Simulation summary

Crystal	System	Functional	Remark	Result
monoclinic hafnium(IV) oxide	strontium at the hafnium position complexed with interstitial copper (Sr_Hf–Cuᵢ), charge 0, spin 1/2, about C1 symmetry, nucleus: Sr with 7 O at 2.27 to 2.48 Å, part of the defect, 3.04 Å from the atom with the most spin	PBEsol on HSE06 geometries	-	electric quadrupole coupling constant of strontium-87 47.3 MHz; spin density integrated over the atom's Voronoi cell -0.001 electrons
gallium mononitride	strontium at the gallium position (Sr_Ga), charge +1, spin 1, about Cs symmetry, nucleus: Sr with 5 N at 2.30 to 3.00 Å, part of the defect, 2.34 Å from the atom with the most spin	DD-PBE0 on HSE06 geometries	the sign means little, as η is near 1	electric quadrupole coupling constant of strontium-87 54.5 MHz